Computed values

- bare W(110), full inhibitor layer of butyltrihydroxysilane (bound by Si(nBu)(OH)3 → SiC4H11O3* + ½ H2), 1.48 nm² cell, 5.4 molecules per nm²: rev-vdW-DF2//r²SCAN+rVV10 (remark: r2SCAN+rVV10 missed its lab check on layers' densities and losses; its electronic state is in doubt) mean reaction energy per molecule -2.40 eV, reaction energy of putting back the most weakly held molecule -2.27 eV
- OH-terminated amorphous Al₂O₃ (7.2 OH nm⁻²), full inhibitor layer of 2,2,6,6-tetramethyl-3,5-heptanedione (enol) (bound by Hthd + OH* → C11H19O2* + H2O), surface cell area 1.11 nm², 1.8 molecules nm⁻²: ωB97M-V//r²SCAN+rVV10 (remark: r2SCAN+rVV10 missed its lab check on layers' densities and losses; one patch of a glass that a learned potential made; the slab has a lower form) mean reaction energy per molecule -1.02 eV, reaction energy of putting back the most weakly held molecule -0.99 eV
- amorphous HfO2 with 6.7 OH per nm², full inhibitor layer of pivalic acid (bound by tBuCOOH + OH* → C5H9O2* + H2O), 1.19 nm² cell, 3.3 molecules per nm²: rev-vdW-DF2//r²SCAN+rVV10 (remark: r2SCAN+rVV10 missed its lab check on layers' densities and losses; one patch of a glass that a learned potential made) mean reaction energy per molecule -0.65 eV, reaction energy of putting back the most weakly held molecule -0.56 eV
- bare Cu(111), full inhibitor layer of butyltrihydroxysilane (bound by Si(nBu)(OH)3 → SiC4H11O3* + ½ H2), 1.48 nm² cell, 5.4 molecules per nm²: rev-vdW-DF2//r²SCAN+rVV10 (remark: r2SCAN+rVV10 missed its lab check on layers' densities and losses) mean reaction energy per molecule -1.04 eV, reaction energy of putting back the most weakly held molecule -1.42 eV